Calculated properties

LAK on r²SCAN geometries predicts that a hydroxyl's O at an O vacancy holding two H (charge +2) in amorphous In-Ga-Zn oxide (In:Ga:Zn = 2:1:3) (remark: such values missed their lab check; a learned potential made the glass; some sites include a lasting rearrangement of the glass) has a size of the quadrupole coupling C_Q of ¹⁷O (mean over 7 sites) of 5.19 MHz, a size of the quadrupole coupling C_Q of ¹⁷O (lowest of 7 sites) of 3.63 MHz, a size of the quadrupole coupling C_Q of ¹⁷O (highest of 7 sites) of 7.42 MHz and a scatter (1σ) of the size of the quadrupole coupling C_Q of ¹⁷O (over 7 sites) of 1.50 MHz.

TASK predicts that an In vacancy near the interface of Al2O3 on cation-terminated In0.5Ga0.5As(001) (0.3 Å into the In0.5Ga0.5As from interface 2, the lower cation-terminated (001) face of In0.5Ga0.5As against Al2O3, at a site bonded to 2 As + 3 O) (remark: one site in one model; one charge is only metastable; includes a wider rearrangement of the stack; not converged with the cell's size; the same calculation in HSE06 missed its lab check) has a transition level above valence band of In0.5Ga0.5As (0/-1) of -0.38 eV, a transition level above valence band of In0.5Ga0.5As (-1/-2) of 1.22 eV and a transition level above valence band of In0.5Ga0.5As (-1/-3) of 0.97 eV.

rev-vdW-DF2 gives the band of the O-C stretch of CH3 bonded to O (the 3rd highest in wavenumber of 3 such; one mode per cell) at the reacting site after the step O-H* + Hf(OMe)4 → O-Hf(OMe)3* + MeOH on α-cristobalite SiO2(101) with a single-silanol density of 4.9 nm⁻² (computational cell 1.6 nm² in area) (remark: such values missed their lab check in r2SCAN+rVV10; the product may have lower forms) a harmonic wavenumber of 1032 cm-1.

RPBE//rev-vdW-DF2 predicts that the cyclo[CCCH2CHCHCHCHCH] surface species on rhodium (100) (remark: the same calculation in rev-vdW-DF2 missed its lab check) has a formation energy (against CH4(g) and H2(g)) of 9.97 eV.

LC-ωPBE-D3(BJ)/SMD//B3LYP-D4 gives the aqueous cleavage of the Ti-O bond of Ti(OH)3-OTi(OH)3 (a cluster model of TiO2) by NH2OH (by its O) (3 further explicit waters, etchant at 1 mol/L, a path on which the metal first binds the new group) (remark: this method missed its lab check; the metal has fewer neighbors than in many solids, so may react far more easily than its film; the metal may hold too few waters; ωB97M-V's barriers on metals are below measured ones; forms with a further bridge, which can be much lower, were left out) a Gibbs energy barrier at 25 °C (largest rise from the reactants or any minimum reached first) of 32.2 kJ/mol and a log10 of the Eyring rate per bond in s⁻¹ (25 °C, 1 mol/L of etchant) of 7.2.

r2SCAN meta-GGA gives a Ga atom (bonded to 4 O; 3.97 Å from the defect) at an O vacancy (charge 0; the missing O was bonded to 1 Ga and 2 Zn; nearest metals Ga at 1.4 Å, Zn at 1.5 Å, Zn at 1.8 Å, Ga at 3.3 Å and Ga at 3.4 Å) in amorphous Ga-Zn-O with Ga:Zn = 1:1 (remark: not checked against measurements; a learned potential made the glass; with the core hole its sign may differ) an initial-state Ga 1s binding-energy shift (relative to its element's mean in the defect-free film) of 0.02 eV and an initial-state Ga 1s binding-energy shift (relative to the same atom without the defect) of -0.01 eV.

TASK gives near-interfacial V_O defect with one N atom added, a-HfO2 on a-SiO2 (within non-crystalline HfO2, 2.0 Å from interface no. 1) (remark: one site in one model; the glass itself may hold the carrier; the passivant doesn't stay bonded at the defect; the defect moves or rebonds away from this site; a nearby site is lower; a lower state of another sort isn't counted; includes a wider rearrangement of the stack; an unsure charge correction; the same calculation in HSE06 missed its lab check) a transition level above valence band of amorphous HfO2 (+5/+4) of 0.06 eV.

r²SCAN+rVV10//rev-vdW-DF2 gives HI* on Al-terminated Ni2Al3(10-11) (remark: the same calculation in rev-vdW-DF2 missed its lab check; some starts fell apart, so it may be short-lived) an adsorption energy (negative if bound) of -0.40 eV.

binary-encounter-Bethe (BEB) theory on G0W0 levels//ωB97X-D3(BJ) gives gaseous ZnMe(NiPr2) (name: (diisopropylamido)(methyl)zinc) (remark: not checked against measurements) a total electron-impact ionization cross section at 50 eV of 24.4 Å², a total electron-impact ionization cross section at 70 eV of 26.0 Å², a total electron-impact ionization cross section at 100 eV of 25.6 Å², a total electron-impact ionization cross section at 200 eV of 20.8 Å², a total electron-impact ionization cross section at 500 eV of 12.7 Å² and a total electron-impact ionization cross section at 1000 eV of 7.82 Å².

RPBE ΔSCF on r²SCAN+rVV10 geometries predicts that an I atom (in I3Ti; bonded to Ti) of reacted TiI4 (split into I3Ti (on Co and Si) and I (on Co and Si)) on adsorbate-free (111) surface of CoSi2 with Si/Co/Si as its top three atomic layers (0.91 nm⁻² coverage) (remark: its lab check passed, but had no case like this; other products may be lower) has a core-level I 3d5/2 binding energy (from the Fermi level, calibrated to one measured line) of 618.75 eV.

r²SCAN+rVV10 gives SiH2(NHtBu)2 adsorbed on bare Si0.5Ge0.5(100), with buckled dimers (p(2×2)) (molecular adsorption, coverage 0.41 nm⁻²) (remark: one random arrangement of the alloy; at best metastable, as a reacted form is lower in r2SCAN+rVV10) a net Bader charge on the adsorbate of -0.07 e and a vacuum level shift on adsorption of -0.82 eV.

r²SCAN-D4/SMD//B3LYP-D4 predicts that Si–O bond breaking by H2O in aqueous solution for Si(CH2NH2)(OH)2–OSiH3, a cluster model of a low-k dielectric film or silane monolayer (extra explicit H2O: 3, medium: pure water, mechanism: associative) (remark: this method missed its lab check; the change with temperature is unreliable) has a log10 of the Eyring rate per bond in s⁻¹ (160 °C, in pure water) of 5.4.

HSE06 on r²SCAN geometries predicts that an In atom (bonded to 6 O; 3.98 Å from the defect) at interstitial H (charge -1; as H on metal; nearest metals Zn at 1.7 Å, Zn at 1.7 Å, Ga at 2.6 Å, Ga at 3.0 Å and Zn at 3.6 Å) in amorphous InGaZnO_x (In/Ga/Zn molar ratio 1/3/2) (remark: such values missed their lab check, which had only other elements; a learned potential made the glass; usually not the lowest form at this charge) has a quadrupole coupling C_Q of ¹¹⁵In of 284 MHz.

RPBE//rev-vdW-DF2 predicts that the elementary step SiH3CH3* → SiH2CH3* + H* on RuSi(110) (CsCl structure, Ru/Si termination) precovered with 7.2 Cl nm⁻² (slab area 0.97 × 10⁻¹⁴ cm² per cell) (remark: not checked against measurements; the layer rearranges into a higher form than its reference, and a lower one may exist; the surface itself rearranges) has a reaction energy (each species adsorbed separately) of 0.09 eV.

HSE06 on r²SCAN geometries gives heavily titanium-doped GaN (P63mc, 2.78% of the gallium replaced, 1.2×10²¹ dopant atoms/cm³) (periodic neutral dopants, r2SCAN lattice of the undoped material, dopant site symmetry m, SOC not included) (remark: not checked against measurements; another form is close in energy, and other methods may prefer it) a dopant scattering potential for electrons (rms matrix element times cell volume, between states 0.61 Å⁻¹ apart and 1.21 eV from the band edge) of 32 eV Å³.

rev-vdW-DF2 predicts that the elementary step SiH2I2(ads) → SiH2I(ads) + I(ads) on CO-precovered (5.7 nm⁻²) δ-Ni2Si(100) with Ni termination, indexed in the b < a < c setting (slab area 1.05 × 10⁻¹⁴ cm² per cell) (remark: the layer rearranges into a higher form than its reference, and a lower one may exist) has a Si-I distance in the transition state (breaking bond) of 3.51 Å, a magnitude of the transition state's imaginary frequency (rigid slab) of 124 cm-1, a net Bader charge on the adsorbate in the transition state of -0.18 e and a zero-point correction to the forward barrier of 0.00 eV.